DFT results

LAK on r2SCAN geometries predicts that an O atom (bonded to 2 In, 1 Ga and 1 Zn; to 1 In, 1 Ga and 1 Zn without the defect; 2.32 Å from the defect) at an O vacancy holding two H (charge 0; as two H on metals; the missing O was bonded to 1 In, 2 Ga and 1 Zn; nearest metals Zn at 1.9 Å, Ga at 2.0 Å, In at 2.2 Å, Ga at 3.0 Å and Ga at 3.2 Å) in amorphous indium gallium zinc oxide with an atomic ratio of In:Ga:Zn = 1:2:1 (remark: such values missed their lab check; a learned potential made the glass; includes a lasting rearrangement of the glass) has a ¹⁷O quadrupole coupling C_Q (eQV_zz/h) of -2.32 MHz.
r2SCAN+rVV10 gives vacancy-compensated antipolar Pbca-Hf0.5Zr0.5O2 (12.5 cation% Y, 6.25 cation% Ge, 3.12% of O sites vacant) (zero pressure, one Hf13Zr13Y4Ge2O62 SQS) a unit-cell volume per cation site of 33.73 Å³.
HSE06 on r2SCAN geometries predicts that a Ga atom (bonded to 4 O; 3.04 Å from the defect) at an O vacancy holding one H (charge +1; as H on metal; the missing O was bonded to 3 Ga; nearest metals Ga at 1.8 Å, Ga at 2.0 Å, Ga at 2.9 Å, Ga at 3.0 Å and Ga at 3.4 Å) in Ga2O3 (amorphous) (remark: such values missed their lab check; a learned potential made the glass) has a C_Q (e²qQ/h) of ⁷¹Ga of -20.6 MHz.
r2SCAN+rVV10 gives the etch step *WBr + *Br → WBr2(g) (the W is an adatom, and takes Br from the terrace) on W(110) with 0.9 Br per nm² on its terrace (1.13 nm² cell) a TS Bader partial charge on the reacting Br atom of -0.56 e.
r2SCAN+rVV10 gives the band of the rock of CH3 bonded to N (the higher in wavenumber of 2 such; 3 modes per cell) at the reacting site after the step O-H* + Hf(NEtMe)4 → O-Hf(NEtMe)3* + HNEtMe on Ge(100)-(2×1), with one OH and one H on each dimer, and every OH on the same side of the row (1.3 nm² cell) (remark: the product may have lower forms) an intensity-weighted centroid of the harmonic frequencies of 1245 cm^-1.
a collision-limit estimate on ωB97M-V//PBE0-D3(BJ) gives the gas-phase reaction Mo(CO)5(py) → Mo(CO)5 + pyridine (py: pyridine) (remark: not checked against measurements) a log₁₀ of the upper-bound high-pressure-limit rate coefficient in s⁻¹ at 200 °C of 4.2, a log₁₀ of the upper-bound high-pressure-limit rate coefficient in s⁻¹ at 300 °C of 6.8 and a log₁₀ of the upper-bound high-pressure-limit rate coefficient in s⁻¹ at 400 °C of 8.6.
r2SCAN predicts that H on O's site in alpha-Al2O3 (R-3c) (remark: this charge state isn't settled; may be far off, from a poor partition) has a Bader charge on H for defect charge state q = -2 of -1.02 e.
r2SCAN+rVV10 gives (1,3-cyclohexadiene)(p-cymene)ruthenium adsorbed on a full inhibitor layer of butanethiol (bound by BuSH → C4H9S* + ½ H2; 5.7 per nm²), less one molecule per cell, on bare Ru(0001) slab (surface cell area 1.57 nm²) a closest-contact distance r_min from adsorbate H to inhibitor H of 2.14 Å, a Δz of the precursor's Ru from the undisturbed layer's top heavy atom, positive above it of 2.7 Å and a net Bader charge on the adsorbed molecule of 0.01 e.
r2SCAN gives a vacancy–hydrogen defect pair (v_Zr–H_i) in HZO (Pc) (defect with net charge -3 in the polar orthorhombic polymorph, (001) planes occupied alternately by hafnium and zirconium) a Bader charge of one Zr atom 3.6 Å from the defect center of 2.63 e, a Bader charge of one O atom 3.7 Å from the defect center of -1.34 e, a Bader charge of one Hf atom 3.7 Å from the defect center of 2.63 e and a Bader charge of one Hf atom 3.8 Å from the defect center of 2.64 e.
PBEsol ΔSCF on r2SCAN+rVV10 geometries gives a surface Hf atom (bonded to 6 O, and to Cl of the adsorbate; 1.4 Å below the adsorbate-free surface's top heavy atom; one of 3 alike) beside the adsorbed product of the step HfCl4 → HfCl3* + Cl* on bare m-HfO2(-111) surface (adsorbate coverage of 0.76 per nm²) (remark: its lab check passed, but had no case like this; its calibration, in a metal, may not carry over; the product may have lower forms; less sure for a transition metal in a compound) an E_B(Hf 4f7/2) (adsorbate-free surface E_vac = 0, calibrated to one experimental line) of 21.31 eV.
LAK on r2SCAN geometries gives an O atom (bonded to 4 In; 2.59 Å from the defect) at an O vacancy holding one H (charge +1; as H on metal; the missing O was bonded to 3 In and 1 Ga; nearest metals In at 2.2 Å, In at 2.2 Å, In at 2.3 Å, Ga at 2.4 Å and In at 3.1 Å) in amorphous indium gallium zinc oxide with an atomic ratio of In:Ga:Zn = 4:1:1 (remark: such values missed their lab check; a learned potential made the glass; the sign means little, as η is near 1) a ¹⁷O quadrupole coupling C_Q (eQV_zz/h) of 2.74 MHz.
r2SCAN+rVV10 predicts that a HfS2 bilayer with antiparallel layers shifting laterally from AbC AcB to AbC BaC stacking order (biaxially strained by -4%, stacking written from the bottom layer up, anion sites capitalized) (remark: not checked against measurements) has a fixed lattice constant (a = (1 + ε)a_monolayer at the applied strain ε) of 3.482 Å, a change in the electrostatic potential discontinuity, top-side minus bottom-side vacuum of -127.8 mV, a magnitude of ΔP_2D/2 on switching (out-of-plane dipole per unit area) of 0.566 pC/m, a binding energy per area between adjacent layers of 18.03 meV/Å², an interlayer sliding barrier of 11.03 meV per unit cell and an areal sliding energy barrier of 1.050 meV/Å².
a collision-limit estimate on PBE0-D3(BJ) predicts that the gas-phase reaction MoI2 → MoI + I (remark: not checked against measurements) has a log₁₀ of the upper-bound high-pressure-limit rate coefficient in s⁻¹ at 200 °C of -11.8, a log₁₀ of the upper-bound high-pressure-limit rate coefficient in s⁻¹ at 300 °C of -7.1 and a log₁₀ of the upper-bound high-pressure-limit rate coefficient in s⁻¹ at 400 °C of -3.7.
ωB97M-V//ωB97X-D3(BJ) predicts that the gas-phase dissociative electron attachment e⁻ + GeH3(NEtMe) → GeH2(NEtMe)⁻ + H (remark: not checked against measurements) has a thermodynamic threshold energy at 0 K of 1.77 eV.
r2SCAN predicts that a hydrogen–hydrogen defect pair (H_i–H_i) in tungstenite (tungsten disulphide) (P63/mmc) (2H polytype, at the measured lattice, charge 0, C2h symmetry, local vibrational mode: the highest of 5, mainly a stretch of H-H) has a single-mode anharmonic fundamental ν_01 of 3858 cm^-1, an anharmonic v = 0 → 2 transition wavenumber of 7410 cm^-1, an anharmonic v = 0 → 1 transition wavenumber on deuteration of both H sites of 2791 cm^-1, a frequency ratio r = ω_H/ω_D including anharmonicity of 1.382 and an anharmonic frequency shift relative to the harmonic value of -7.0 %.
PBEsol predicts that an ordered alloy with Y on 1 of 2 Al sites in aluminum nitride (P63mc) (wurtzite, charge-neutral AlYN2 supercell, space group P3m1, Y occupying entire (0001) planes, uniaxial tension along [0001], other stress components relaxed) (remark: not checked against measurements; earlier instabilities weren't tested) has an ideal tensile strength (ITS, first local maximum in true stress) of 25.6 GPa, a nominal tensile strain at the stress maximum of 18.9 % and a relative change in theoretical tensile strength σ_th vs. the pure host of -37.7 %.
PBEsol ΔSCF on r2SCAN+rVV10 geometries predicts that a surface Ir atom (bonded to 9 Ir, and to Mo of the adsorbate; 0.1 Å above the adsorbate-free surface's top heavy atom) beside the adsorbed product of the step MoO2Cl2 → MoO2Cl* + Cl* on Ir(111) (clean surface) (adsorbate coverage of 0.98 per nm²) (remark: its lab check passed, but had no case like this; the product may have lower forms) has an E_B(Ir 4f7/2) (E_F = 0, calibrated to one experimental line) of 60.58 eV and an Ir 4f7/2 binding energy shift relative to the substrate peak of -0.23 eV.
r2SCAN+rVV10 predicts that the reaction SiH4(g) → SiH3* + H* (dissociative adsorption) at two bonded surface atoms (bare Ge and bare Ge) on otherwise H-covered Si(110) (1.25 nm² cell) has a length of the newly formed Si-Ge bond in the product of 2.39 Å and a length of the newly formed H-Ge bond in the product of 1.54 Å.
rev-vdW-DF2 predicts that the decomposition of chemisorbed or physisorbed CH3CH2CH2C to surface-bound CH3CH2CHC and H on Al/Sc-terminated Al3Sc(111) has a C-H separation at the saddle point for the dissociating bond of 1.62 Å, an abs(ν_imag) at the TS, rigid slab of 984 cm^-1, a net adsorbate charge at the transition state from Bader analysis of -1.99 e and a ΔZPE‡ (forward) of -0.16 eV.
HSE06 gives oxygen vacancy in amorphous In–Ga–Zn–O (In:Ga:Zn = 1:1:2) (sample #6 (162 atoms), Fermi level at the CBM, relative to ½O2) (remark: a learned potential made the glass; not checked against measurements) an E_form,min + E_mig (long-range), charge +2 of 3.80 eV.
LAK with a full core hole on r2SCAN geometries gives an O atom (neighbours Zn at 1.88 Å (which has 4 O), Zn at 2.00 Å (5 O), In at 2.13 Å (7 O), Zn at 2.32 Å (5 O)) in amorphous indium gallium zinc oxide with an atomic ratio of In:Ga:Zn = 5:1:6 (defect-free, melt-quenched sample 1, broadened by 1 eV, energy scale aligned to the experimental peak of ZnO) (remark: not checked against measurements; a learned potential made the glass) an O K-edge σ_abs at peak 1 of 3 of 0.94 Mb, an oxygen K-edge photoabsorption cross section at peak 2 of 3 of 0.72 Mb and a maximum cross-section of the 3rd of 3 peaks in the O K-edge absorption spectrum of 0.52 Mb.
r2SCAN+rVV10 gives the reaction Ti* + F* + Hhfac(g) → Ti(hfac)* + HF(g) at a top Ti atom (originally bonded to 4 O and 2 F) on fluorinated anatase TiO2(101), with 10.3 F per nm² (1.16 nm² supercell) (remark: not checked against measurements) an energy of reaction for ligand uptake of 0.13 eV.
r2SCAN molecular dynamics gives a recoiling As atom in gallium(III) arsenide (F-43m) ([0.32 -0.48 1] recoil in a 144-atom cell at 0 K, 4-fold Ga coordination, launched 26° from the vector to a bonded neighbour, initial line of flight passing 1.1 Å from the Ga atom 2.2 Å ahead) a peak kinetic energy of any non-PKA atom (6.91 eV recoil) of 2.8 eV, a peak kinetic energy of any non-PKA atom (8.29 eV recoil) of 3.4 eV, a peak kinetic energy of any non-PKA atom (9.95 eV recoil) of 4.1 eV, a peak kinetic energy of any non-PKA atom (11.9 eV recoil) of 4.8 eV, a peak kinetic energy of any non-PKA atom (14.3 eV recoil) of 5.8 eV and a peak kinetic energy of any non-PKA atom (15.7 eV recoil) of 6.3 eV.
ωB97M-V/SMD//B3LYP-D4 predicts that the TS2 structure for aqueous-phase Si–O scission of SiF3-OSi(OH)3 (a molecular model of SiO2) by the H2PO4⁻ anion (3 further explicit waters, etchant at 1 mol/L, associative path; at this point: Si-O forms) has a Wiberg bond index (WBI) for the Si-O bond to the departing group of 0.66, a partial charge on the central Si from IAO population analysis of 2.00 e, a leaving-oxygen IAO charge of -1.03 e and a Wiberg bond index of the forming Si–O bond of 0.07.
DD-PBE0 on HSE06 geometries gives a gallium–zinc defect pair (Ga_Zn–Zn_Ga) in IGZO (P2/m) (Ga and Zn ordered in rows, charge +1, spin 1/2, about C1 symmetry, nucleus: Zn with 4 O at 1.95 to 2.04 Å, 2.04 Å from the atom with the most spin) a C_Q(⁶⁷Zn) of 16.8 MHz and an atomic spin population (Voronoi partitioning) of 0.002 electrons.
HSE06 on r2SCAN geometries gives an O atom (bonded to 3 In; 3.99 Å from the defect) at an O vacancy (charge +2; the missing O was bonded to 4 In; nearest metals In at 2.0 Å, In at 2.2 Å, In at 2.3 Å, In at 3.0 Å and Ga at 3.2 Å) in amorphous In-Ga-O with In:Ga = 3:1 (remark: such values missed their lab check; a learned potential made the glass) a ¹⁷O quadrupole coupling C_Q (eQV_zz/h) of 4.23 MHz.
harmonic transition-state theory on r2SCAN+rVV10//rev-vdW-DF2 predicts that the TaN(10-11) surface reaction C2H5* → C2H4* + H* (ε phase, N-terminated slab) (remark: the same calculation in rev-vdW-DF2 missed its lab check on barriers) has a base-10 logarithm of the forward reaction rate constant in s⁻¹ at 200 °C of 9.4, a base-10 logarithm of the forward reaction rate constant in s⁻¹ at 300 °C of 10.1, a base-10 logarithm of the forward reaction rate constant in s⁻¹ at 400 °C of 10.6 and a 300 °C reverse rate constant per site at unit coverages, log10(k/s⁻¹) of 1.6.
r2SCAN-D4//ωB97X-D3(BJ) predicts that electron-impact ionization of SnH2(AsH3)(g) with fragmentation (ion: SnH2⁺ as weakly associated fragments, neutral: AsH3, outgoing electrons: 2) (remark: not checked against measurements) has a thermodynamic threshold energy at 0 K of 8.40 eV.
r2SCAN+rVV10 predicts that yttrium-doped wurtzite Al0.83Sc0.17N (4.17% of cation sites) (zero pressure, one Al38Sc8Y2N48 SQS) has a mean Born effective charge of N, ⊥ c of -2.68 e and a mean Z*_∥(N), parallel to c of -2.82 e.
HSE06-D3//r2SCAN+rVV10 predicts that EtSH adsorbed on Si(100)-(2×1), with one OH and one H on each dimer, and every OH on the same side of the row (molecularly adsorbed at 0.85 per nm²) (remark: not checked against measurements) has an E_ads (negative for stable adsorption) of -0.59 eV.
r2SCAN+rVV10 gives the reaction butanal → C4H7O* + H* (as an enolate) on amorphous WO3 with 4.1 OH per nm² (a model of tungsten's native oxide) (1.46 nm² cell) (remark: one patch of a glass that a learned potential made) a H–O bond length of the newly formed bond in the product of 0.97 Å and an O–W bond length of the newly formed bond in the product of 1.92 Å.
rev-vdW-DF2 predicts that AlCl4 on Al/Ir-terminated IrAl(110) (remark: this method missed its lab check) has an E_form (ref. Al(s), HCl(g), H2(g)) of -5.55 eV.